According to r2SCAN with semicore states, an O atom (bonded to 3 In and 1 Ga at 1.87 to 2.25 Å) in amorphous InGaZnO4 of low density (4.75 g/cm³) (defect-free, quenched sample 4) (remark: such values missed their lab check; a learned potential made the glass) has a quadrupole coupling C_Q of ¹⁷O of 2.35 MHz.

According to LAK on r2SCAN geometries, an O atom (bonded to 3 Ga; 3.47 Å from the defect) at interstitial H (charge -1; as a hydroxyl; nearest metals Ga at 2.5 Å, Ga at 2.5 Å, Ga at 2.8 Å, Ga at 3.0 Å and Ga at 3.0 Å) in amorphous Ga2O3 (remark: such values missed their lab check; a learned potential made the glass; metals trap two of the electrons, and in HSE06 such forms are almost never as stable as charge +1; includes a lasting rearrangement of the glass) has a quadrupole coupling C_Q of ¹⁷O of 3.80 MHz.

At the HSE06 on r2SCAN geometries level, an O atom (bonded to 1 Ga and 2 Zn; 2.78 Å from the defect) at an O vacancy holding two H (charge +2; as one H on metal and a hydroxyl; the missing O was bonded to 2 In and 2 Zn; nearest metals Zn at 1.8 Å, In at 2.1 Å, In at 2.4 Å, Zn at 3.0 Å and Ga at 3.4 Å) in In-Ga-Zn oxide (amorphous, 1:1:2 metal atomic ratio) (remark: such values missed their lab check; a learned potential made the glass) shows a quadrupole coupling C_Q of ¹⁷O of 5.17 MHz.

At the LAK on r2SCAN geometries level, an O atom (bonded to 2 In and 1 Ga at 1.87 to 2.17 Å) in amorphous In-Ga-Zn oxide (In:Ga:Zn = 1:1:4) (defect-free, quenched sample 1) (remark: such values missed their lab check; a learned potential made the glass) shows a quadrupole coupling C_Q of ¹⁷O of 3.53 MHz.